DFT results

compound, space group, case, theory, remark, result
orthorhombic CuS, Cmcm, "(010) surface, ending in Cu over S, 2 Cu and 4 S", DFT (r2SCAN), -, surface energy γ 0.49 J m-2
CsCl-type RhIn, Pm-3m, "(111) surface, ending in half a plane of In over Rh", DFT (r2SCAN), -, mean in-plane tensile surface stress 1.6 N/m
Y₅PtBi₂(001), No. 62, 2 Y termination above Y, r2SCAN+rVV10, -, surface energy γ 1.01 J m-2
LaSiBO5, P31, Si on B's site, r2SCAN with HSE06 band edges, -, zero-phonon line (ZPL) for hole capture at q = -1 4.83 eV; reorganisation energy λ for hole capture by a centre of charge -1 1.66 eV; average phonon energy for hole capture in charge state -1 70 meV; lower bound on the HR factor for hole capture at charge -1 23.8; classical barrier height E_b for nonradiative h⁺ capture at q = -1 1.51 eV; emission peak energy for radiative hole capture in charge state -1 3.17 eV
stannite Cu₂HgGeS₄, -, "Cr_Cu defect, in the growth that favours it most", r2SCAN with HSE06 band edges, -, formation energy E_f of the defect with charge +1 for a Fermi level at the top of the valence band 0.95 eV; formation energy E_f of the defect with charge 0 for a Fermi level at the top of the valence band 1.87 eV
BaSr4Au2O8, I4/mmm, "Au vacancy, in the growth that favours it most", r2SCAN with HSE06 band edges, -, formation energy E_f of the defect with charge -3 for a Fermi level at the top of the valence band 9.53 eV
HgP₂(100), No. 33, "Hg termination above P, from the bulk band edges", hybrid DFT (HSE06), -, E_vac − E_CBM 3.22 eV
Sr4Se3S, R-3m, Cr on Sr's site, hybrid DFT (HSE06), -, donor level (+/0) above E_v 1.03 eV; donor level (+/0) below E_c 2.07 eV; acceptor level (0/-) above E_v 2.40 eV; acceptor level (0/-) below E_c 0.69 eV
sigma-Ta₂Al(110), No. 136, "TaAl (out of TaAl₂) termination above Ta₂Al₂ and, on the other side, Al (out of TaAl₂) termination above Ta₆Al₂", DFT (r2SCAN), -, mean E_surf 2.51 J m-2; mean tensile surface stress averaged over in-plane directions 1.9 N/m
SrS3, P-421m, "O on S's site, site 4e at 0.18 0.68 0.47", hybrid DFT (HSE06), -, donor level (+/0) above E_v 0.46 eV; donor level (+/0) below E_c 2.13 eV
HfZr3N4, R-3m, -, DFT (r2SCAN), -, atomic volume 11.9 Å^3/atom
YScO3, Pnma, "(001) surface, ending in 2 O over O", DFT (r2SCAN), -, position of filled surface states above the valence band edge 0.16 eV; empty surface state depth below E_C 0.69 eV; mean in-plane tensile surface stress 2.8 N/m
CaMnP₂O₇ (calcium manganese diphosphate), No. 2, "(110) surface plane, 2 O termination above Mn", r2SCAN+U, -, μ_loc (topmost Mn atoms) 4.16 Bohr magnetons
beta-gallia, No. 12, (V_Ga–V_O) defect complex, hybrid DFT (HSE06), a lower state of v_Ga–v_O(+2) may be missing; v_Ga–v_O can rearrange into a lower defect, transition level (2+/0) above E_v 1.17 eV; transition level (2+/0) below E_c 3.01 eV
WRu₇, No. 187, dilute limit of Mo doping, DFT (r2SCAN), it replaces W; with a chemical potential of -0.32 eV for the replaced atom, heat of solution with respect to the pure elemental solute -0.29 eV
Fe7SnN2, P4/mmm, "(101) surface, ending in half a plane of FeSn over Fe2N", DFT (r2SCAN), -, surface energy γ 1.51 J m-2
Sc2S3, R-3, "(0001) surface, ending in half a plane of Sc over 3 S", DFT (r2SCAN), -, empty surface state depth below E_C 0.13 eV; mean in-plane tensile surface stress -0.4 N/m
HfZrO4, Pc, "W on Hf's site next to Y on Hf's site, an ordered alloy", PBE0, some electrons of W_Hf–Y_Hf(-4) may be the host's own; some electrons of W_Hf–Y_Hf(-5) may be the host's own; W_Hf–Y_Hf(-5) may not be converged, transition level (4-/5-) above E_v 5.83 eV
BaCaSiS₄(010), No. 11, "half a plane of S termination above BaCaSiS₂, from the bulk band edges", r2SCAN+rVV10, -, E_vac − E_CBM 3.26 eV
AgV₂(P₂O₇)₂, No. 2, -, DFT (r2SCAN), -, calculated E_CBM − E_VBM in the gapped spin channel 2.67 eV
ZrNi₄In(110), No. 216, ZrNi₂In termination above 2 Ni, DFT (r2SCAN), -, E_vac − E_F 4.07 eV
PtB (platinum monoboride), No. 164, "(011̄1) surface plane, B termination above Pt", DFT (r2SCAN), -, mean in-plane tensile surface stress 2.9 N/m
MnC₆O₆N₂H₆S₂F₆(021), No. 2, ON termination above F, r2SCAN+U+rVV10, -, position of filled surface states above the valence band edge 0.33 eV; empty surface state depth below E_C 3.03 eV; mean in-plane tensile surface stress 0.1 N/m
CaAgSb, No. 62, "Li_Ca defect, in the growth that favours it most", r2SCAN with HSE06 band edges, "Its formation energy is below zero at every Fermi level, so either the crystal takes up this defect in bulk, or a competing phase that would limit it isn't listed", formation energy E_f of the defect with charge 0 for a Fermi level at the top of the valence band -0.17 eV; formation energy E_f of the defect with charge -1 for a Fermi level at the top of the valence band -0.16 eV